When chalcopyrite copper gallium ditelluride is calculated with r²SCAN, the lattice constant a is 6.037 Å and the lattice constant c is 12.00 Å. Measurements on it find a = 6.013, c = 11.93 Å (chalcopyrite, 298 K). We ran r²SCAN on a Pb-on-In substitution (site 6 of 6) in monoclinic In8P3As5 in Cm (1/16 substitution) and found that its lattice constant a is 14.86 Å, its lattice constant b is 8.570 Å, its lattice constant c is 7.423 Å, its mean distance from the doped site to its 4 nearest neighbours is 2.742 Å and its change in volume per atom is 1.572 %. We ran r²SCAN on rhombohedral Rh4Ir in R-3m and found that its lattice constant a is 2.693 Å, its lattice constant c is 33.00 Å, its density is 14.51 g/cm³, its mean distance to the nearest neighbour is 2.691 Å and its shortest distance between two atoms is 2.688 Å. When a Ru-on-Pt substitution in B20 AlPt in P213 (1/16 substitution) is calculated with r²SCAN, the lattice constant a is 4.875 Å, the mean distance from the doped site to its 7 nearest neighbours is 2.579 Å and the change in volume per atom is -0.212 %.